{"formula": "M-fergusonite lutetium orthoniobate", "case": "Se dopant on an O site (3-fold site), 1/16 substitution", "xc": "r2SCAN", "calculated widest DOS gap near the Fermi level E_F [eV]": 2.512, "calculated HOMO-LUMO gap [eV]": 2.512}
{"formula": "La2Ru2Al", "sg": "C2/c", "xc": "r2SCAN+SOC", "near-Fermi-level density of states (DOS, window half-width ≈ 0.4 eV) [states/eV per atom]": 0.545}
{"formula": "Hf2Ni4ZnGa", "case": "(10-10)-oriented slab, approximately 10 Å thick, with Pt on the outermost Ni sites", "xc": "PBEsol", "electron work function [eV]": 4.29}
{"formula": "Cs2LiTlCl6", "sg": "Fm-3m", "case": "neutral vacant Cl site, 30-atom supercell", "xc": "r2SCAN", "average outward displacement of the defect's nearest neighbors [Å]": 0.125, "largest host-atom relaxation distance [Å]": 0.302}